Crystal, Symmetry, System, Method, Remark, Result, measured
ScIn3S6, "I4_1/amd, No. 141", -, r2SCAN+rVV10, -, theoretical energy band gap 1.27 eV, -
ZnIn2SnP4, "I-4, No. 82", -, DD-RSH-CAM with spin-orbit coupling, -, theoretical energy band gap 1.53 eV, -
LiCu2P2, "I4/mmm, No. 139", (103) surface plane, r2SCAN meta-GGA, -, E_vac − EF 4.81 eV, -
RbCO2F, "Pnma, No. 62", -, r2SCAN meta-GGA, -, average volume per atom 17.8 A^3/atom, -
delta-AuSn, P63/mmc, -, r2SCAN meta-GGA, -, volumetric mass density 11.39 g/cc; signed distance to the hull of all other phases (positive above) -33 meV per atom; cohesive energy Ec 3.47 eV atom⁻¹; density of states at the Fermi energy 0.32 per eV per atom, density 11.6 g/cm³ (NiAs type)
Mg2FeO2(BO3) ludwigite, -, -, HSE06 hybrid DFT, the magnetic order is undecided, net magnetization 0.00 μB per atom, -
cubic cadmium fluoride, -, -, HSE06 hybrid DFT, -, theoretical energy band gap 5.21 eV, band gap 8.0 eV (approximate value)
SrW2O6, C2/m, -, HSE06 hybrid DFT, -, theoretical direct gap Eg^dir 2.61 eV, -